ZnAlON (Pmc2₁, no. 26), temperature: 300, carriers: holes, doping: 19 by DFT (r2SCAN) -> hole drift mobility along the second-best axis at room temperature from AMSET 9 cm² V⁻¹ s⁻¹, POP share of the total hole scattering rate at room temperature (pure crystal) 69 %, inverse hole lifetime due to polar phonons in the impurity-free crystal at room temperature 37.8 per ps, AMSET-calculated mobility at room temperature for a hole concentration of 10¹⁹ cm⁻³ 15 cm² V⁻¹ s⁻¹, σ (p = 10¹⁹ cm⁻³, 300 K, AMSET) 23 S/cm, p-type PF_max (AMSET, best axis, 300 K) 16.3 μW/(cm K²)
CdAlSbTe (R3m, no. 160), temperature: 300, carriers: holes, doping: 19 by DFT (r2SCAN) -> hole drift mobility along the second-best axis at room temperature from AMSET 201 cm² V⁻¹ s⁻¹, POP share of the total hole scattering rate at room temperature (pure crystal) 95 %, inverse hole lifetime due to polar phonons in the impurity-free crystal at room temperature 29.8 per ps, AMSET-calculated mobility at room temperature for a hole concentration of 10¹⁹ cm⁻³ 124 cm² V⁻¹ s⁻¹, σ (p = 10¹⁹ cm⁻³, 300 K, AMSET) 199 S/cm, p-type PF_max (AMSET, best axis, 300 K) 18.8 μW/(cm K²)
LiCd₂InSe₄ (Cm, no. 8), temperature: 300, carriers: holes, doping: 19 by DFT (r2SCAN) -> hole drift mobility along the second-best axis at room temperature from AMSET 11 cm² V⁻¹ s⁻¹, POP share of the total hole scattering rate at room temperature (pure crystal) 96 %, inverse hole lifetime due to polar phonons in the impurity-free crystal at room temperature 127.5 per ps, AMSET-calculated mobility at room temperature for a hole concentration of 10¹⁹ cm⁻³ 22 cm² V⁻¹ s⁻¹, σ (p = 10¹⁹ cm⁻³, 300 K, AMSET) 35 S/cm, p-type PF_max (AMSET, best axis, 300 K) 18.9 μW/(cm K²)